Simulation summary

- BH3/H/Si0.5Ge0.5(100)-(2×1) with 1 ML H, i.e. one H per surface dimer atom, molecularly adsorbed at 0.82 per nm²: r2SCAN+rVV10 (remark: not checked against measurements; one random arrangement of the alloy; counts from the monomer, though the vapour can be largely dimers) adsorption energy (negative if bound) -0.89 eV
- AlB2-type VB2 in P6/mmm, structure optimized with r2SCAN: r2SCAN + Boltzmann transport with a constant relaxation time (remark: this method missed its lab check on Hall coefficients for a constant mean free path) ordinary weak-field Hall coefficient at 295 K (negative if electron-like) (field along a) -1.08 ×10⁻¹⁰ m³/C, ordinary weak-field Hall coefficient at 295 K (negative if electron-like) (field along c) -1.11 ×10⁻¹⁰ m³/C, ordinary weak-field Hall coefficient at 295 K (negative if electron-like) (averaged over directions) -1.09 ×10⁻¹⁰ m³/C
- CoO(100) at zero adsorbate coverage, reaction Co* + Hacac(g) → Co(acac)* + H* (on O) at a top Co atom (originally bonded to 5 O), periodic surface cell, 1.42 nm² in area: RPBE//r2SCAN+rVV10 (remark: not checked against measurements) reaction energy of the ligand's uptake 0.03 eV
- monoclinic (P21/c) ZrO2 with Ca on 9.38% of the cation sites and compensating vacancies on 4.69% of the O sites, stress-free, one quasi-random Zr29Ca3O61 cell: PBEsol (remark: not checked against measurements; the polar phase is strongly distorted) energy relative to the polar Pca21 phase -37.6 meV per formula unit
- a-InGaZnO (In:Ga:Zn = 1:3:2), O atom (bonded to 2 Ga and 1 Zn; 3.72 Å from the defect) at interstitial H (charge -1; as a hydroxyl; nearest metals Zn at 2.4 Å, In at 2.7 Å, Ga at 2.7 Å, Zn at 2.7 Å and In at 2.8 Å): HSE06 on r2SCAN geometries (remark: such values missed their lab check; a learned potential made the glass; metals trap two of the electrons, and in HSE06 such forms are almost never as stable as charge +1; includes a lasting rearrangement of the glass) quadrupole coupling C_Q of ¹⁷O -3.23 MHz
- the reaction CH3C* → CH3* + C* on Al-terminated Al3Ti(110): harmonic transition-state theory on rev-vdW-DF2 (remark: this method missed its lab check on barriers; a lower minimum than the products' lies just after the saddle) log10 of the backward rate constant in s⁻¹ (300 °C, per site at unit coverages) 2.9
- pristine surface of amorphous InGaZnO4, C atom (bonded to O and Co; C-O 1.16 Å, C-Co 1.72 Å) of intact adsorbed dicobalt hexacarbonyl tert-butylacetylene, surface coverage 0.86 nm⁻²: r2SCAN+rVV10 (remark: one small patch, and a learned potential made the glass) height above the adsorbate-free surface's top heavy atom 0.9 Å
- reaction of MoO2F2 with HCOOH to form MoO2(HCOO)F and HF in the gas phase: collision-limit rate theory on PBE0-D3(BJ)//ωB97X-D3(BJ) (remark: the same calculation in ωB97M-V missed its lab check on rates; no saddle was found, and the real rate may be far lower; a second search found a slower path, over a saddle) log10 of an upper bound on the rate constant in cm³ molecule⁻¹ s⁻¹ (100 °C, high-pressure limit) -13.2, log10 of an upper bound on the rate constant in cm³ molecule⁻¹ s⁻¹ (200 °C, high-pressure limit) -12.7, log10 of an upper bound on the rate constant in cm³ molecule⁻¹ s⁻¹ (300 °C, high-pressure limit) -12.3, log10 of an upper bound on the rate constant in cm³ molecule⁻¹ s⁻¹ (400 °C, high-pressure limit) -12.0
- cleavage of the Ta–O bond by HF in water for the TaO(OH)2-OTaO(OH)2 cluster model of Ta2O5, 3 added explicit waters, c(etchant) = 1 mol/L, via initial addition of the new group to the metal: ωB97M-V/C-PCM//B3LYP-D4 (remark: this method missed its lab check; includes the metal's uptake of water; the metal may hold too few waters; forms with a further bridge, which can be much lower, were left out) Gibbs energy of the product complex relative to the separated reactants (25 °C) -119.6 kJ/mol
- gaseous NiCl(OH)⁻, doublet, anion of: chloro(hydroxo)nickel: ωB97X-D3(BJ) Hirshfeld charge on the Ni atom -0.11 e, Hirshfeld charge on the Cl atom -0.47 e, Hirshfeld charge on the hydroxo ligand -0.41 e, Hirshfeld spin population on the Ni atom 0.93, Hirshfeld spin population on the Cl atom 0.03, Hirshfeld spin population on the hydroxo ligand 0.05
- bare Cu(100) versus amorphous SiO2 with 4.1 OH per nm², initial uptake of HfCl4 after the inhibitor aniline (100 Pa; a layer with a one-molecule gap in each cell wherever it stays), precursor at 10 Pa: transition-state theory on r2SCAN+rVV10 (no better than guessing on published processes) (remark: this method missed its lab check on sticking probabilities; first steps on ideal surfaces, not a film's selectivity; one patch of a glass that a learned potential made; the slab has a lower form; this approach missed its lab check on selectivity; uptake on Cu(100) may be too high) log10 of the uptake rate on Cu(100) over that on SiO2 (150 °C) 0.0, log10 of the uptake rate on Cu(100) over that on SiO2 (250 °C) 0.0
- splitting of adsorbed cyclo[CH(SiH3)CHCHCHCH] into adsorbed Cp and adsorbed SiH3 on the Co/Si-terminated (100) facet of CoSi: RPBE//rev-vdW-DF2 (remark: it probably has a faster way to split) activation barrier from the adsorbed reactant 0.72 eV, energy of the transition state relative to the gas-phase reactant 0.00 eV
- SnO2 (P42/mnm) with F on 1.04% of the O sites (5.7×10²⁰ cm⁻³), periodic array of neutral dopants, at the undoped r2SCAN lattice: r²SCAN (remark: the same calculation in HSE06 missed its lab check) change from spin-orbit coupling in the optical effective mass (undoped host with as many electrons in rigid bands) 0.0 %
- OH-terminated amorphous TiO2 (4.1 OH nm⁻²), MoO2Cl2 adsorbed on a full inhibitor layer of butanethiol (bound by BuSH + OH* → C4H9S* + H2O; 2.7 per nm²), less one molecule per cell,, 1.46 nm² of surface per supercell: transition-state theory on r2SCAN+rVV10 (remark: not checked against measurements; one patch of a glass that a learned potential made; with estimated vibrations) Arrhenius activation energy of molecular desorption (400 °C) 1.51 eV, log10 of the prefactor of molecular desorption in s⁻¹ (400 °C) 17.9, log10 of the rate constant of molecular desorption in s⁻¹ (250 °C) 3.3, log10 of the rate constant of molecular desorption in s⁻¹ (400 °C) 6.6, log10 of the rate constant of molecular desorption in s⁻¹ (550 °C) 8.6
- Mg on Ta's site in amorphous TaN, mean over sites: PBEsol on r2SCAN geometries (remark: not checked against measurements; a learned potential made the glass; only 2 sites gave a value; sites were chosen for an easy hop of the host's atom) binding energy to a neighbouring Ta vacancy (positive if they attract) 0.47 eV, activation energy of the vacancy hop relative to Ta's own (barrier difference less binding) -2.14 eV
- alpha-quartz SiO2 in P3221, (O_i–P_Si) defect complex, charge 0, spin 1/2, about C2 symmetry, nucleus: O with 1 P at 1.57 Å, part of the defect and with the most spin: HSE06 principal ¹⁷O hyperfine value (smallest in size) 87.4 MHz, principal ¹⁷O hyperfine value (middle in size) 90.7 MHz, principal ¹⁷O hyperfine value (largest in size) -294 MHz, core-polarization part of the isotropic ¹⁷O hyperfine coupling 109 MHz
- Si(110), with one H on each top Si atom, C atom (in C5H9O2; bonded to 3 H and C; one of 2 alike) of reacted acetylacetone (enol) (turned into C5H9O2 (with H from the slab, on Si)), coverage 0.80 per nm²: r2SCAN ΔSCF on r2SCAN+rVV10 geometries (remark: not checked against measurements; other products may be lower) core-level C 1s binding-energy shift (relative to C bonded to 3 H and C in gaseous Hacac, 1.50 Å from its heavy neighbour) -1.38 eV, initial-state part of the C 1s shift (relative to C bonded to 3 H and C in gaseous Hacac, 1.50 Å from its heavy neighbour) 0.00 eV, final-state (screening) part of the C 1s shift (relative to C bonded to 3 H and C in gaseous Hacac, 1.50 Å from its heavy neighbour) -1.38 eV
- Ru(CO)4 on H/Ru(0001) at an H precoverage of 3.9 atoms/nm², slab area 1.02 × 10⁻¹⁴ cm² per cell: RPBE//rev-vdW-DF2 (remark: the same calculation in rev-vdW-DF2 missed its lab check on clean surfaces; a ligand is bound by another atom than usual; an adsorbed state may be short-lived; it may split as it lands; the search may have missed a lower arrangement of the layer) change in adsorption energy from the clean surface (positive if weaker) 0.17 eV
- asymmetric 64° (7 -5 10)/(3 -1 22) GB in C11b-WSi2: r2SCAN + Landauer transport (remark: this method missed its lab check on pure metals' clean boundaries; a lower structure may exist; sensitive to the cell, as the crystal has few channels) specific resistance 14.2 fΩ m², mean electron reflection probability (incident from the (7 -5 10) grain) 67.3 %, mean electron reflection probability (incident from the (3 -1 22) grain) 68.4 %, Landauer conductance per area 0.04771 ×10¹⁵ S/m²
- a-InGaZnO (In:Ga:Zn = 2:1:1) with one O atom replaced by F, O site originally coordinated by two Ga at 1.83 and 1.88 Å and one In at 2.12 Å: HSE06 (relaxed in HSE06) (remark: a learned potential made the glass; not checked against measurements; one site in one model) transition level below conduction band (+1/-1) -0.81 eV
- COH adsorbed on Rh(111): optB88-vdW//rev-vdW-DF2 (remark: the same calculation in rev-vdW-DF2 missed its lab check) formation energy (against CH4(g), H2O(g) and H2(g)) 0.89 eV
- atomic B adsorbed on Si-terminated tetragonal MoSi2(112): rev-vdW-DF2 (remark: the surface itself rearranges; an adsorbed atom has sunk below the surface) net Bader charge on the adsorbate -1.70 e, work function change on adsorption (one adsorbate per 1.24 nm²) 0.07 eV, highest harmonic wavenumber of the adsorbate 629 cm-1
- a Si dangling bond (backed by two Ge and one O) near the interface of HfO2/SiO2 on Si0.75Ge0.25(001) strained to Si, 0.4 Å into the Si0.75Ge0.25 from interface 4, the lower (001) face of Si0.75Ge0.25 against SiO2, total charge -1, reaction: Si-H + H in a bond of the channel → bare Si + H2: HISS (remark: one path at one site in one model; the bonds that change differ from those named; the same calculation in HSE06 missed its lab check) forward barrier 1.79 eV
- AlMe2Cl adsorbed on bare diamond(100), with symmetric dimers (2×1), molecularly adsorbed at 0.99 per nm²: r2SCAN+rVV10 (remark: partly dissociated, with a bond stretched by over 18%; at best metastable, as a reacted form is lower in r2SCAN+rVV10) shortest bond from adsorbate Al to surface C 2.03 Å, shortest bond from adsorbate Cl to surface C 1.83 Å, largest change in Al-Cl bond length on adsorption 0.413 Å, largest change in Al-C bond length on adsorption 0.016 Å
- RuAl(110) (clean surface), surface Ru atom (bonded to 6 Al and 4 Ru, and to N of the adsorbate; 0.1 Å above the adsorbate-free surface's top heavy atom) beside intact adsorbed aniline, surface coverage 1.00 nm⁻²: PBEsol ΔSCF on r2SCAN+rVV10 geometries (remark: its lab check passed, but had no case like this; its calibration, in a metal, may not carry over) core-level Ru 3d5/2 binding energy (from the Fermi level, calibrated to one measured line) 278.81 eV
- a-In2O3, O atom (bonded to 4 In at 2.10 to 2.26 Å), pristine, quenched model 2: LAK on r2SCAN geometries (remark: such values missed their lab check; a learned potential made the glass) quadrupole coupling C_Q of ¹⁷O -2.08 MHz
- OH-terminated amorphous Al2O3 (7.2 groups/nm²) bearing O-Ru(PhEt)(Et-chd·H)* formed from Ru(PhEt)(Et-chd) and O-H*, reaction Ru(PhEt)(Et-chd·H)* + H2 → RuH(PhEt)(Et-chd·H)* + H* (with that H on an atom that held the fragment), 1.11 nm² of surface per supercell: ωB97M-V//r2SCAN+rVV10 (remark: not checked against measurements; a product has no bond to the surface, and might desorb; one patch of a glass that a learned potential made; other bonds change too; the reference surface relaxed to a lower form; the slab has a lower form; the surface rearranged as it relaxed) reaction energy (from the separated reactants to the adsorbed products) -1.10 eV
- m-HfO2, As_i center, at the global minimum of its migration energy profile: PBEsol (remark: not checked against measurements) lowest principal value of the elastic dipole (positive if it expands the crystal) (charge +3, Fermi level at the valence band top) 11.7 eV, middle principal value of the elastic dipole (positive if it expands the crystal) (charge +3, Fermi level at the valence band top) 21.4 eV, highest principal value of the elastic dipole (positive if it expands the crystal) (charge +3, Fermi level at the valence band top) 29.7 eV
- the gas-phase dissociative electron attachment e⁻ + GaClI → GaCl⁻ + I: B2GP-PLYP-D3(BJ)//ωB97X-D3(BJ) (remark: not checked against measurements) thermochemical threshold energy at 0 K 0.78 eV
- PdAl in P213, V_Al center: r²SCAN relaxation volume (128-site supercell) -4.2 Å³
- bare Cu(111) surface, HfCl4 adsorbed on a full inhibitor layer of benzotriazole (bound by benzotriazole → C6H4N3* + ½ H2; 4.7 per nm²), 1.48 nm² surface unit cell, gas-phase pressure of 10 Pa: transition-state theory on rev-vdW-DF2//r2SCAN+rVV10 (remark: not checked against measurements; with estimated vibrations) log10 of the equilibrium fractional coverage by the intact molecule, ignoring reactions (250 °C) -10.7
- Si (Fd-3m) with B on 0.781% of the Si sites (3.9×10²⁰ cm⁻³), periodic array of neutral dopants, at the undoped r2SCAN lattice: r²SCAN (remark: not checked against measurements) calculated change in the band gap from the dopants' lattice strain alone -0.012 eV